With r²SCAN on r²SCAN+rVV10 geometries, we obtain for a W atom (in F5H5HfN3W; bonded to N and 5 F) of the adsorbed product of the step Hf-N-H* + WF6 → Hf-N-WF5* + HF (earlier: HfCl4 binds at N-H and loses Cl as HCl, then NH3 replaces the grafted group's Cl with NH2, releasing HCl (three times)) on β-Si3N4(0001) with 6.0 NH2 and 6.0 NH per nm² (coverage 0.67 per nm²) (remark: the product may have lower forms; less sure, as electrons probably drifted into a level that the hole pulls down) a final-state Bader charge of W, including the core-hole charge of 2.87 e and a Bader electrons gained by the adsorbate upon core-hole creation (overestimates the charge transfer) of 0.21.

With r2SCAN meta-GGA, we obtain for W diffusing by the vacancy mechanism in Re [P63/mmc] (on Re's site, paired with a vacancy of Re) a Bader charge on W at the saddle point of 0.55 e, a W magnetic moment at the saddle point of 0.0 Bohr magnetons, a V_rel (saddle point) of -1.6 Å³ and a minimum W-Re distance at the transition state of 2.56 Å.

Calculations on a W atom (in F5W; bonded to 5 F, and to 2 O of the surface) of reacted WF6 (split into F5W (on Hf and O) and F (on Hf)) on clean monoclinic HfO2(-111) slab (coverage 0.76 per nm²) with r²SCAN on r²SCAN+rVV10 geometries (remark: other products may be lower) yield a Bader charge on W in the ground state of 3.28 e.

Calculations on a surface W atom (bonded to 10 W, and to C of the adsorbate; level with the adsorbate-free surface's top heavy atom; one of 2 alike) beside intact adsorbed PhSH on W(110) (clean surface) (coverage 0.88 per nm²) with r²SCAN on r²SCAN+rVV10 geometries (remark: at best metastable, as a reacted form is lower) yield a Bader charge on W in the ground state of 0.13 e, a final-state Bader charge of W, including the core-hole charge of -0.46 e and an initial-state W 4f7/2 CLS range over like atoms (max − min) of 0.06 eV.

Calculations on W substituting for Al at the (110) antiphase boundary in AlNi [Pm-3m] (with a shift of 1/2[1-11], after sliding sideways from the ideal structure) with r2SCAN meta-GGA yield a Bader charge of W at the site nearest the fault plane of -0.02 e, a nearest-neighbour distance of W at the site closest to the fault plane of 2.468 Å, a Bader charge of W far from the fault of 0.40 e, a shortest interatomic distance to W at a site far from the fault of 2.481 Å and a relaxation volume Ω_rel in the bulk-like region distant from the fault of 5.0 Å³.

With r²SCAN on r²SCAN+rVV10 geometries, we obtain for a W atom (in Cl4W; bonded to 4 Cl, and to 2 Ru and 2 Al of the surface) of reacted WCl6 (split into Cl4W (on Al and Ru) and 2 × Cl (on Al and Ru)) on bare RuAl(110) (coverage 1.00 per nm²) (remark: other products may be lower) a Bader charge on W in the ground state of 1.52 e, a final-state Bader charge of W, including the core-hole charge of 1.05 e and a Bader electrons gained by the adsorbate upon core-hole creation (overestimates the charge transfer) of 1.29.

With r2SCAN meta-GGA, we obtain for the vacancy-H pair (V(W)–H(i)) in 2H-WSe2 (2H polytype, at the measured lattice, charge -1, atom: W with 1 H at 1.86 Å and 6 Se at 2.53 to 2.55 Å, 1.9 Å from the defect) (remark: the ground state's spin is unsure) a ground-state Bader charge of W of 1.20 e and a Bader charge difference Δq of W (defective minus pristine crystal) of 0.12 e.

With r2SCAN meta-GGA, we obtain for an W atom dissolved interstitially in amorphous TiN (relaxed from the largest voids, mean over sites) (remark: a learned potential made the glass) a net Bader charge on W at the saddle point of the lowest-barrier jump of 0.98 e, an atoms-in-molecules (AIM) volume of W at the saddle of the easiest diffusion jump of 15.6 Å³, a W magnetic moment at the saddle point of the easiest hop of 0.0 Bohr magnetons and a W nearest-neighbor distance in the transition state of the easiest hop of 2.00 Å.

With r²SCAN+rVV10, we obtain for one W atom on free-standing monolayer 1H-WSe2 with a vacancy of one W and three of its Se neighbours (cut from the upper face) (where it lands from below) a QTAIM charge of W of 0.78 e, a Hirshfeld-partitioned spin magnetization on W of 0.00 Bohr magnetons, a M_tot of 0 Bohr magnetons, a distance of closest approach between W and Se atoms of 2.50 Å and a shortest W–W interatomic distance of 2.58 Å.

Calculations on a W atom (bonded to 1 O at 2.18 Å and 8 W at 2.66 to 3.21 Å; in the electrode's outer plane) in a stack of pair of W(110) electrodes separated by amorphous HfO2 with r2SCAN meta-GGA (remark: one small model of the interface; the stack has a lower, rebuilt form) yield a Bader charge on W in the ground state of 0.23 e.

Calculations on single W atom on freestanding monolayer h-BN with a tetravacancy (one N and its three nearest neighbours missing) (where it lands) with r²SCAN+rVV10 yield a QTAIM charge of W of 2.15 e, a Hirshfeld-partitioned spin magnetization on W of 1.28 Bohr magnetons, a M_tot of 0 Bohr magnetons, a distance of closest approach between W and N atoms of 1.98 Å and a distance of closest approach between W and B atoms of 2.54 Å.

With r2SCAN meta-GGA, we obtain for a W atom (bonded to 1 O at 2.00 Å and 9 W at 2.65 to 3.32 Å; in the electrode's outer plane that the polarization points away from) in a stack of slab of orthorhombic Hf0.5Zr0.5O2 between the (001) faces of two tungsten electrodes (remark: one small model of the interface) a Bader charge on W in the ground state of 0.36 e.

With r2SCAN meta-GGA, we obtain for N on S's site next to N on S's site in 2H-WS2 [P63/mmc] (2H polytype, at the measured lattice, charge 0) a Q_W (Bader, single atom at r = 1.3 Å from the defect centre) of 1.70 e, a mean Bader charge on 2 W atoms at 2.6 Å from the defect centre of 1.53 e, a mean Bader charge on 2 S atoms at 2.7 Å from the defect centre of -0.69 e, a mean Bader charge on 2 S atoms at 3.1 Å from the defect centre of -0.67 e, a mean Bader charge on 2 W atoms at 3.3 Å from the defect centre of 1.54 e and a Q_S (Bader, single atom at r = 3.7 Å from the defect centre) of -0.70 e.

With r²SCAN+rVV10, we obtain for single W atom on suspended single-layer 1H-MoSe2 with one V_Se in the top face (where it lands from below) a QTAIM charge of W of 0.87 e, a distance of closest approach between W and Mo atoms of 2.28 Å and a distance of closest approach between W and Se atoms of 2.38 Å.

With r2SCAN meta-GGA, we obtain for W incorporated on the Ti sublattice (WTi) in AlTiN2 [I41/amd] (an ordered alloy) a q_Bader(W) of 1.74 e, a μ(W) of 0.0 Bohr magnetons, a trace of the relaxation volume tensor of 1.3 Å³ and a shortest tungsten-nitrogen distance of 2.11 Å.

Calculations on W hopping between interstitial positions in TaC [Fm-3m] with r2SCAN meta-GGA yield a Bader charge on W at the saddle point of 0.83 e, a W magnetic moment at the saddle point of 0.0 Bohr magnetons, a V_rel (saddle point) of 26.9 Å³, a minimum W-C distance at the transition state of 1.95 Å and a minimum W-Ta distance at the transition state of 2.21 Å.

Calculations on tungsten replacing iridium at the intrinsic stacking fault on the (111) plane in Ir [Fm-3m] with r2SCAN meta-GGA yield a Bader charge of W at the site nearest the fault plane of 1.36 e, a nearest-neighbour distance of W at the site closest to the fault plane of 2.696 Å, a Bader charge of W far from the fault of 1.36 e, a shortest interatomic distance to W at a site far from the fault of 2.699 Å and a relaxation volume Ω_rel in the bulk-like region distant from the fault of 1.3 Å³.

Calculations on W hopping between interstitial positions in Ta2N [P-31m] with r2SCAN meta-GGA yield a QTAIM charge of W in the ground-state configuration of -0.71 e, a W magnetic moment in the lowest-energy configuration of 0.0 Bohr magnetons, a ground-state relaxation volume of 22.6 Å³, a shortest W-N distance in the lowest-energy state of 2.30 Å and a shortest W-Ta distance in the lowest-energy state of 2.38 Å.

Calculations on W hopping between interstitial positions in TiN [Fm-3m] with r2SCAN meta-GGA yield a QTAIM charge of W in the ground-state configuration of 0.81 e, a W magnetic moment in the lowest-energy configuration of 0.0 Bohr magnetons, a ground-state relaxation volume of 26.7 Å³, a shortest W-N distance in the lowest-energy state of 1.94 Å and a shortest W-Ti distance in the lowest-energy state of 2.16 Å.

With r2SCAN meta-GGA, we obtain for Ti-site W in amorphous Ti35Al15N50 (mean over sites) (remark: a learned potential made the glass) a QTAIM charge of W of 1.64 e, a Bader atomic volume of W of 14.0 Å³, a W magmom of 0.0 Bohr magnetons and a distance from W to its nearest neighbor of 1.96 Å.

With r2SCAN meta-GGA, we obtain for W migration by the interstitial mechanism in TaN [P-6m2] a QTAIM charge of W in the ground-state configuration of -0.20 e, a W magnetic moment in the lowest-energy configuration of 0.0 Bohr magnetons, a ground-state relaxation volume of 27.3 Å³, a shortest W-N distance in the lowest-energy state of 2.06 Å and a shortest W-Ta distance in the lowest-energy state of 2.35 Å.

Calculations on W incorporated on the Ta sublattice (WTa) in Ta2C [P-3m1] with r2SCAN meta-GGA yield a q_Bader(W) of 0.36 e, a μ(W) of 0.0 Bohr magnetons, a trace of the relaxation volume tensor of -2.1 Å³ and a shortest tungsten-carbon distance of 2.15 Å.

With r2SCAN meta-GGA, we obtain for a substitutional W impurity (WCu) in Cu [Fm-3m] a q_Bader(W) of 0.61 e, a μ(W) of 0.0 Bohr magnetons, a trace of the relaxation volume tensor of 5.9 Å³ and a shortest tungsten-copper distance of 2.57 Å.

With r2SCAN meta-GGA, we obtain for W migration by the vacancy mechanism in CoSi2 [Fm-3m] (on Co's site, paired with a vacancy of Co) a Bader charge on W at the saddle point of 0.22 e, a W magnetic moment at the saddle point of 0.03 Bohr magnetons, a V_rel (saddle point) of 13.0 Å³, a minimum W-Si distance at the transition state of 2.41 Å and a minimum W-Co distance at the transition state of 2.69 Å.

With r²SCAN on r²SCAN+rVV10 geometries, we obtain for a W atom (in Cl3OW; bonded to O and 3 Cl, and to O and Ru of the surface) of reacted WOCl4 (split into Cl3OW (on O and Ru) and Cl (on Ru)) on (2×2)-O/Ru(0001) (0.25 ML, hcp hollow) (coverage 0.99 per nm²) (remark: other products may be lower) a Bader charge on W in the ground state of 2.19 e, a final-state Bader charge of W, including the core-hole charge of 1.78 e and a Bader electrons gained by the adsorbate upon core-hole creation (overestimates the charge transfer) of 1.13.

With r²SCAN+rVV10, we obtain for isolated W atom on a suspended pristine InSe monolayer (where it lands) a QTAIM charge of W of 0.43 e, a Hirshfeld-partitioned spin magnetization on W of 4.52 Bohr magnetons, a M_tot of 6 Bohr magnetons and a distance of closest approach between W and Se atoms of 2.73 Å.

Calculations on single W atom on freestanding pristine monolayer 1H-TaS2 (where it lands) with rev-vdW-DF2 yield a QTAIM charge of W of 0.76 e, a Hirshfeld-partitioned spin magnetization on W of 0.00 Bohr magnetons, a M_tot of 0 Bohr magnetons, a distance of closest approach between W and S atoms of 2.23 Å and a distance of closest approach between W and Ta atoms of 2.68 Å.

Calculations on the W-vacancy pair (WIn–VIn) in ZnGaInO4 [P2/m] (Ga and Zn ordered in rows, charge 0, on the In site with 6 O at 2.15 to 2.21 Å and the In site with 6 O at 2.17 to 2.23 Å, atom: W with 6 O at 1.83 to 2.17 Å, part of the defect) with r2SCAN meta-GGA yield a ground-state Bader charge of W of 3.03 e.

With r2SCAN meta-GGA, we obtain for the W-O pair (W(In)–O(i)) in bixbyite In2O3 [Ia-3] (charge +1, on the In site with 6 O at 2.13 to 2.23 Å, atom: W with 7 O at 1.84 to 2.30 Å, part of the defect) a ground-state Bader charge of W of 3.02 e.

Calculations on Ti-site W in amorphous Ti42C17N41 (mean over sites) with r2SCAN meta-GGA (remark: a learned potential made the glass) yield a QTAIM charge of W of 1.88 e, a Bader atomic volume of W of 11.9 Å³, a W magmom of 0.0 Bohr magnetons and a distance from W to its nearest neighbor of 1.98 Å.

With r2SCAN meta-GGA, we obtain for W on Ta's site in amorphous Ru50Ta50 (mean over sites) (remark: a learned potential made the glass) a QTAIM charge of W of 0.26 e, a Bader atomic volume of W of 16.6 Å³, a W magmom of 0.0 Bohr magnetons and a distance from W to its nearest neighbor of 2.59 Å.

With r2SCAN meta-GGA, we obtain for an W atom dissolved interstitially in amorphous Ta50Si20N30 (relaxed from the largest voids, mean over sites) (remark: a learned potential made the glass) a Bader charge of W at its equilibrium site of 0.25 e, a VB(W), relaxed site of 15.8 Å³, a local moment on the W atom at its resting site of 0.0 Bohr magnetons and a nearest-neighbour distance from W at its equilibrium position of 2.16 Å.